Simulation summary

the Kr + Ba system (two neutral atoms in free space) (zero of energy at infinitely separated atoms, lowest electronic state obtained) was studied in scalar-relativistic CCSD(T) (remark: not checked against measurements), where its interatomic potential at 4 Å equals 0.067 eV.
Within scalar-relativistic CCSD(T), the Ca + Br system (two neutral atoms in free space) (zero of energy at infinitely separated atoms, lowest electronic state obtained) (remark: not checked against measurements) is found to have an interatomic potential at 0.9 Å of 195.0 eV, an interatomic potential at 1 Å of 129.4 eV, an interatomic potential at 1.1 Å of 86.92 eV, an interatomic potential at 1.3 Å of 41.37 eV, an interatomic potential at 1.4 Å of 28.89 eV and an interatomic potential at 1.5 Å of 19.59 eV.
the Cl + Ga system (two neutral atoms in free space) (zero of energy at infinitely separated atoms, lowest electronic state obtained) was studied in scalar-relativistic r2SCAN (remark: not checked against measurements), where its interatomic potential at 0.5 Å equals 1028.5 eV, its interatomic potential at 0.6 Å equals 561.6 eV, its interatomic potential at 0.7 Å equals 316.0 eV, its interatomic potential at 0.8 Å equals 189.4 eV, its interatomic potential at 0.9 Å equals 119.6 eV and its interatomic potential at 1 Å equals 77.51 eV.
an isolated pair of neutral Sr and Mo atoms (lowest electronic state found, relative to the separate atoms) was studied in scalar-relativistic PBE0 (remark: not checked against measurements), where its interatomic potential at 0.3 Å equals 9799.1 eV, its interatomic potential at 0.4 Å equals 4653.1 eV, its interatomic potential at 0.45 Å equals 3333.8 eV, its interatomic potential at 0.5 Å equals 2378.4 eV, its interatomic potential at 0.6 Å equals 1309.0 eV and its interatomic potential at 0.7 Å equals 785.6 eV.
Within scalar-relativistic ωB97M-V, the Mn + Sr system (two neutral atoms in free space) (zero of energy at infinitely separated atoms, lowest electronic state obtained) (remark: not checked against measurements) is found to have an interatomic potential at 2 Å of 3.360 eV, an interatomic potential at 2.2 Å of 2.611 eV, an interatomic potential at 2.4 Å of 1.840 eV, an interatomic potential at 2.6 Å of 1.341 eV, an interatomic potential at 2.8 Å of 1.061 eV and an interatomic potential at 3 Å of 0.584 eV.
the Nb + Hf system (two neutral atoms in free space) (zero of energy at infinitely separated atoms, lowest electronic state obtained) was studied in scalar-relativistic r2SCAN (remark: not checked against measurements), where its interatomic potential at 0.35 Å equals 9915.9 eV, its interatomic potential at 0.4 Å equals 6794.7 eV, its interatomic potential at 0.45 Å equals 4770.5 eV, its interatomic potential at 0.5 Å equals 3366.0 eV, its interatomic potential at 0.6 Å equals 1756.0 eV and its interatomic potential at 0.7 Å equals 993.0 eV.
Within scalar-relativistic CCSD(T), the Ga + Pb system (two neutral atoms in free space) (zero of energy at infinitely separated atoms, lowest electronic state obtained) (remark: not checked against measurements; lacks spin-orbit coupling, which matters here) is found to have an interatomic potential at 1.8 Å of 5.166 eV, an interatomic potential at 2 Å of 1.289 eV, an interatomic potential at 2.2 Å of -0.669 eV and an interatomic potential at 2.4 Å of -1.586 eV.
the Sn + Xe system (two neutral atoms in free space) (zero of energy at infinitely separated atoms, lowest electronic state obtained) was studied in scalar-relativistic ωB97M-V (remark: not checked against measurements), where its interatomic potential at 0.8 Å equals 776.9 eV, its interatomic potential at 0.9 Å equals 496.5 eV, its interatomic potential at 1 Å equals 318.4 eV, its interatomic potential at 1.1 Å equals 208.4 eV, its interatomic potential at 1.2 Å equals 139.9 eV and its interatomic potential at 1.3 Å equals 96.27 eV.
the V + Cr system (two neutral atoms in free space) (zero of energy at infinitely separated atoms, lowest electronic state obtained) was studied in scalar-relativistic LDA (remark: not checked against measurements), where its interatomic potential at 0.2 Å equals 10307.6 eV, its interatomic potential at 0.25 Å equals 6358.4 eV, its interatomic potential at 0.3 Å equals 4070.9 eV, its interatomic potential at 0.35 Å equals 2720.3 eV, its interatomic potential at 0.4 Å equals 1899.1 eV and its interatomic potential at 0.45 Å equals 1379.6 eV.
Within scalar-relativistic Hartree-Fock, the Ni + Xe system (two neutral atoms in free space) (zero of energy at infinitely separated atoms, lowest electronic state obtained) (remark: not checked against measurements) is found to have an interatomic potential at 2.2 Å of 3.352 eV, an interatomic potential at 2.4 Å of 2.138 eV, an interatomic potential at 2.6 Å of 1.409 eV and an interatomic potential at 2.8 Å of 0.945 eV.
the Te + La system (two neutral atoms in free space) (zero of energy at infinitely separated atoms, lowest electronic state obtained) was studied in scalar-relativistic ωB97M-V (remark: not checked against measurements), where its interatomic potential at 0.8 Å equals 787.0 eV, its interatomic potential at 0.9 Å equals 504.3 eV, its interatomic potential at 1 Å equals 329.3 eV, its interatomic potential at 1.1 Å equals 222.3 eV, its interatomic potential at 1.2 Å equals 153.9 eV and its interatomic potential at 1.3 Å equals 108.1 eV.
the Mg + Ni system (two neutral atoms in free space) (zero of energy at infinitely separated atoms, lowest electronic state obtained) was studied in scalar-relativistic LDA (remark: not checked against measurements), where its interatomic potential at 1.6 Å equals 1.536 eV, its interatomic potential at 1.8 Å equals -0.461 eV, its interatomic potential at 2 Å equals -1.210 eV and its interatomic potential at 2.2 Å equals -1.534 eV.
an isolated pair of neutral Cu and Sr atoms (lowest electronic state found, relative to the separate atoms) was studied in scalar-relativistic ωB97M-V (remark: not checked against measurements), where its interatomic potential at 0.6 Å equals 995.8 eV, its interatomic potential at 0.7 Å equals 552.2 eV, its interatomic potential at 0.8 Å equals 312.3 eV, its interatomic potential at 0.9 Å equals 185.5 eV, its interatomic potential at 1 Å equals 114.8 eV and its interatomic potential at 1.1 Å equals 72.90 eV.
the Ne + Pd system (two neutral atoms in free space) (zero of energy at infinitely separated atoms, lowest electronic state obtained) was studied in scalar-relativistic r2SCAN (remark: not checked against measurements), where its interatomic potential at 0.2 Å equals 8578.5 eV, its interatomic potential at 0.25 Å equals 5281.7 eV, its interatomic potential at 0.3 Å equals 3444.1 eV, its interatomic potential at 0.35 Å equals 2370.1 eV, its interatomic potential at 0.4 Å equals 1701.4 eV and its interatomic potential at 0.45 Å equals 1242.8 eV.
the As + Ir system (two neutral atoms in free space) (zero of energy at infinitely separated atoms, lowest electronic state obtained) was studied in scalar-relativistic CCSD(T) (remark: not checked against measurements), where its interatomic potential at 0.5 Å equals 3017.4 eV, its interatomic potential at 0.6 Å equals 1574.6 eV, its interatomic potential at 0.7 Å equals 875.5 eV, its interatomic potential at 0.8 Å equals 518.3 eV and its interatomic potential at 0.9 Å equals 318.6 eV.
an isolated pair of neutral N and Ta atoms (lowest electronic state found, relative to the separate atoms) was studied in scalar-relativistic LDA (remark: not checked against measurements; lacks spin-orbit coupling, which matters here), where its interatomic potential at 0.8 Å equals 129.2 eV, its interatomic potential at 0.9 Å equals 71.44 eV, its interatomic potential at 1 Å equals 38.04 eV, its interatomic potential at 1.1 Å equals 18.42 eV, its interatomic potential at 1.2 Å equals 6.504 eV and its interatomic potential at 1.3 Å equals -0.827 eV.
the Be + K system (two neutral atoms in free space) (zero of energy at infinitely separated atoms, lowest electronic state obtained) was studied in scalar-relativistic r2SCAN (remark: not checked against measurements), where its interatomic potential at 1.3 Å equals 10.12 eV, its interatomic potential at 1.4 Å equals 7.505 eV, its interatomic potential at 1.5 Å equals 5.804 eV, its interatomic potential at 1.6 Å equals 4.665 eV, its interatomic potential at 1.8 Å equals 3.072 eV and its interatomic potential at 2 Å equals 1.887 eV.
the Al + V system (two neutral atoms in free space) (zero of energy at infinitely separated atoms, lowest electronic state obtained) was studied in scalar-relativistic Hartree-Fock (remark: not checked against measurements), where its interatomic potential at 1 Å equals 70.32 eV, its interatomic potential at 1.1 Å equals 46.25 eV, its interatomic potential at 1.2 Å equals 31.26 eV, its interatomic potential at 1.3 Å equals 21.47 eV, its interatomic potential at 1.4 Å equals 15.00 eV and its interatomic potential at 1.5 Å equals 10.65 eV.
Within scalar-relativistic Hartree-Fock, the V + Bi system (two neutral atoms in free space) (zero of energy at infinitely separated atoms, lowest electronic state obtained) (remark: not checked against measurements) is found to have an interatomic potential at 0.7 Å of 798.4 eV, an interatomic potential at 0.8 Å of 484.3 eV and an interatomic potential at 0.9 Å of 309.8 eV.
an isolated pair of neutral Re and Hg atoms (lowest electronic state found, relative to the separate atoms) was studied in scalar-relativistic ωB97M-V (remark: not checked against measurements), where its interatomic potential at 0.45 Å equals 7879.6 eV, its interatomic potential at 0.5 Å equals 5491.5 eV, its interatomic potential at 0.6 Å equals 2818.8 eV, its interatomic potential at 0.7 Å equals 1564.4 eV, its interatomic potential at 0.8 Å equals 906.9 eV and its interatomic potential at 0.9 Å equals 543.1 eV.
an isolated pair of neutral Ne and Al atoms (lowest electronic state found, relative to the separate atoms) was studied in scalar-relativistic Hartree-Fock (remark: not checked against measurements), where its interatomic potential at 0.1 Å equals 9789.6 eV, its interatomic potential at 0.15 Å equals 5094.1 eV, its interatomic potential at 0.2 Å equals 3067.4 eV, its interatomic potential at 0.25 Å equals 1963.7 eV, its interatomic potential at 0.3 Å equals 1302.8 eV and its interatomic potential at 0.35 Å equals 894.5 eV.
the Cl + W system (two neutral atoms in free space) (zero of energy at infinitely separated atoms, lowest electronic state obtained) was studied in scalar-relativistic Hartree-Fock (remark: not checked against measurements), where its interatomic potential at 0.3 Å equals 7343.4 eV, its interatomic potential at 0.35 Å equals 4908.7 eV, its interatomic potential at 0.4 Å equals 3397.5 eV, its interatomic potential at 0.45 Å equals 2392.3 eV, its interatomic potential at 0.5 Å equals 1714.8 eV and its interatomic potential at 0.6 Å equals 943.0 eV.
the C + Cr system (two neutral atoms in free space) (zero of energy at infinitely separated atoms, lowest electronic state obtained) was studied in scalar-relativistic Hartree-Fock (remark: not checked against measurements), where its interatomic potential at 0.1 Å equals 10420.6 eV, its interatomic potential at 0.125 Å equals 7295.0 eV, its interatomic potential at 0.15 Å equals 5351.6 eV, its interatomic potential at 0.2 Å equals 3107.9 eV, its interatomic potential at 0.25 Å equals 1928.7 eV and its interatomic potential at 0.3 Å equals 1267.2 eV.
Within scalar-relativistic LDA, the B + Cs system (two neutral atoms in free space) (zero of energy at infinitely separated atoms, lowest electronic state obtained) (remark: not checked against measurements) is found to have an interatomic potential at 0.2 Å of 5248.2 eV, an interatomic potential at 0.25 Å of 3265.0 eV, an interatomic potential at 0.3 Å of 2153.3 eV, an interatomic potential at 0.35 Å of 1500.9 eV, an interatomic potential at 0.4 Å of 1090.7 eV and an interatomic potential at 0.5 Å of 612.9 eV.
Within scalar-relativistic r2SCAN, the Fe + Xe system (two neutral atoms in free space) (zero of energy at infinitely separated atoms, lowest electronic state obtained) (remark: not checked against measurements) is found to have an interatomic potential at 2.2 Å of 1.321 eV, an interatomic potential at 2.4 Å of 0.591 eV, an interatomic potential at 2.6 Å of 0.271 eV, an interatomic potential at 2.8 Å of 0.125 eV, an interatomic potential at 3 Å of 0.053 eV and an interatomic potential at 3.25 Å of 0.010 eV.
the Al + Ge system (two neutral atoms in free space) (zero of energy at infinitely separated atoms, lowest electronic state obtained) was studied in scalar-relativistic LDA (remark: not checked against measurements), where its interatomic potential at 0.5 Å equals 822.2 eV, its interatomic potential at 0.6 Å equals 479.9 eV, its interatomic potential at 0.7 Å equals 277.7 eV, its interatomic potential at 0.8 Å equals 163.2 eV, its interatomic potential at 0.9 Å equals 99.91 eV and its interatomic potential at 1 Å equals 63.86 eV.
the Ne + Y system (two neutral atoms in free space) (zero of energy at infinitely separated atoms, lowest electronic state obtained) was studied in scalar-relativistic CCSD(T) (remark: not checked against measurements), where its interatomic potential at 2.6 Å equals 0.296 eV, its interatomic potential at 2.8 Å equals 0.205 eV, its interatomic potential at 3 Å equals 0.143 eV and its interatomic potential at 3.25 Å equals 0.089 eV.
an isolated pair of neutral Ne and Pb atoms (lowest electronic state found, relative to the separate atoms) was studied in scalar-relativistic LDA (remark: not checked against measurements; lacks spin-orbit coupling, which matters here), where its interatomic potential at 0.9 Å equals 165.2 eV, its interatomic potential at 1 Å equals 106.4 eV, its interatomic potential at 1.1 Å equals 67.71 eV, its interatomic potential at 1.2 Å equals 43.05 eV, its interatomic potential at 1.3 Å equals 27.45 eV and its interatomic potential at 1.4 Å equals 17.57 eV.
the Na + S system (two neutral atoms in free space) (zero of energy at infinitely separated atoms, lowest electronic state obtained) was studied in scalar-relativistic ωB97M-V (remark: not checked against measurements), where its interatomic potential at 0.4 Å equals 850.5 eV, its interatomic potential at 0.45 Å equals 651.8 eV, its interatomic potential at 0.5 Å equals 502.7 eV, its interatomic potential at 0.6 Å equals 283.5 eV, its interatomic potential at 0.7 Å equals 164.0 eV and its interatomic potential at 0.8 Å equals 99.26 eV.
an isolated pair of neutral Ag and Sb atoms (lowest electronic state found, relative to the separate atoms) was studied in scalar-relativistic LDA (remark: not checked against measurements), where its interatomic potential at 0.8 Å equals 660.2 eV, its interatomic potential at 0.9 Å equals 415.0 eV, its interatomic potential at 1 Å equals 267.6 eV, its interatomic potential at 1.1 Å equals 173.2 eV, its interatomic potential at 1.2 Å equals 110.8 eV and its interatomic potential at 1.3 Å equals 70.38 eV.
the Ag + Hf system (two neutral atoms in free space) (zero of energy at infinitely separated atoms, lowest electronic state obtained) was studied in scalar-relativistic ωB97M-V (remark: not checked against measurements; lacks spin-orbit coupling, which matters here), where its interatomic potential at 1.8 Å equals 6.638 eV, its interatomic potential at 2 Å equals 2.259 eV, its interatomic potential at 2.2 Å equals 0.192 eV and its interatomic potential at 2.4 Å equals -0.767 eV.
Within scalar-relativistic MP2, the Na + As system (two neutral atoms in free space) (zero of energy at infinitely separated atoms, lowest electronic state obtained) (remark: not checked against measurements) is found to have an interatomic potential at 1.8 Å of 3.296 eV, an interatomic potential at 2 Å of 1.203 eV, an interatomic potential at 2.2 Å of -0.111 eV and an interatomic potential at 2.4 Å of -0.739 eV.